DFT results

At the HISS level, a Si dangling bond (backed by three C) with N in place of the Si near the interface of SiO2 on the polar faces of 4H-SiC (0.8 Å into the 4H-SiC from interface 1, the Si face, (0001), of 4H-SiC against SiO2) (remark: one site in one model; shallow levels aren't counted) shows a stable charge with the Fermi level at the VBM of 4H-SiC of 1 e and a stable charge with the Fermi level at the CBM of 4H-SiC of -1 e.